Calculated properties

rhombohedral Ru3NiGa4 (space group R-3m) by RPA@r²SCAN => formation energy from the elements -0.4 eV/atom
monoclinic PtTlSe (space group C2/m) by OFR2 (remark: doubtful: it includes the strain energy of another functional's geometry) => formation energy from the elements -0.4 eV/atom
CoPd4Zn (space group P4/mmm) by rVV10 => formation energy from the elements -0.2 eV/atom
tetragonal TaNi3AlGa (space group P4mm) by MS-PBEl => formation energy from the elements -0.4 eV/atom